{"compound": "adsorbed Ni(CO)4 on the Ni-terminated (100) surface of δ-Ni2Si (axis convention b < a < c)", "method": "r2SCAN+rVV10//rev-vdW-DF2", "remark": "the same calculation in rev-vdW-DF2 missed its lab check on binding energies; some starts fell apart, so it may be short-lived", "G_ads (harmonic), 10 Pa, 200 °C [eV]": -0.92, "G_ads (harmonic), 10 Pa, 300 °C [eV]": -0.66, "G_ads (harmonic), 10 Pa, 400 °C [eV]": -0.40}
{"compound": "rutile SnO2", "space_group": "P42/mnm", "system": "Mg incorporated on the Sn sublattice (MgSn), charge -2, defect conc. 1E20 cm-3, w/o free-carrier scattering", "method": "HSE06 (partly with r2SCAN force constants) + T-matrix and Boltzmann transport", "remark": "the same calculation in r2SCAN missed its lab check on dopants that give free carriers", "average phonon-defect relaxation rate 1/τ at 1.5 THz, mass mismatch only [ns⁻¹]": 0.44, "average phonon-defect relaxation rate 1/τ at 2 THz, mass mismatch only [ns⁻¹]": 1.4, "average phonon-defect relaxation rate 1/τ at 3 THz, mass mismatch only [ns⁻¹]": 7.7, "average phonon-defect relaxation rate 1/τ at 4 THz, mass mismatch only [ns⁻¹]": 27, "average phonon-defect relaxation rate 1/τ at 6 THz, mass mismatch only [ns⁻¹]": 60, "average phonon-defect relaxation rate 1/τ at 8 THz, mass mismatch only [ns⁻¹]": 33}
{"compound": "gas-phase protolysis Ti(N(CH3)2)4 + NH3 → Ti(N(CH3)2)3(NH2) + HN(CH3)2", "method": "transition-state theory with Eckart tunneling on PBE0-D3(BJ)//ωB97X-D3(BJ)", "remark": "the same calculation in ωB97M-V missed its lab check on rates", "log10 k at 100 °C (high-pressure limit, k in cm³ molecule⁻¹ s⁻¹)": -20.8, "log10 k at 200 °C (high-pressure limit, k in cm³ molecule⁻¹ s⁻¹)": -19.4, "log10 k at 300 °C (high-pressure limit, k in cm³ molecule⁻¹ s⁻¹)": -18.5, "log10 k at 400 °C (high-pressure limit, k in cm³ molecule⁻¹ s⁻¹)": -17.7}
{"compound": "AlN", "system": "P at an interstitial site (P_i), net charge -1 e", "method": "DFT (PBEsol)", "d(P–Al) for the 3rd–4th nearest Al atoms [Å]": 2.51, "P–Al bond-stretching force constant k (3rd–4th closest Al atoms) [eV/Å²]": 2.5}
{"compound": "heavily tellurium-doped 3C-SiC (F-43m, doping concentration 1.5×10²¹ cm⁻³, 3.12% C-site substitution)", "system": "neutral dopants in a periodic supercell, undoped r2SCAN lattice parameters, without SOC", "method": "r2SCAN meta-GGA", "remark": "the same calculation in HSE06 missed its lab check", "electron optical mass (pristine host, rigid-band model, same carrier concentration) [m0]": 0.413, "unscreened plasma frequency ħω_p (rigid-band model of the undoped host, same electron density) [eV]": 3.18}
{"compound": "single V atom on freestanding monolayer h-BN with one B vacancy", "method": "r2SCAN+rVV10", "remark": "not checked against measurements; leaving the opening costs more", "energy barrier for passing through the monolayer from the landing site [eV]": 1.22}
{"compound": "reaction Ni(iPr-amd)2(g) → Ni(s) + 2 CH3CH(CH3)NCHCH3(g) + 2 CH3CN(g) + C2H4(g) + H2(g)", "system": "iPr-amd: N,N'-diisopropylacetamidinate", "method": "ωB97M-V with measured sublimation enthalpies", "remark": "this method missed its lab check", "enthalpy change of the reaction at 298 K [eV]": 2.45}
{"compound": "adsorbed Si3H8 on Si-terminated tetragonal WSi2(112)", "method": "RPBE//rev-vdW-DF2", "remark": "the same calculation in rev-vdW-DF2 missed its lab check", "surface binding energy of the adsorbate, E_b (negative if bound) [eV]": 0.28, "formation energy relative to SiH4(g) and H2(g) [eV]": 0.48}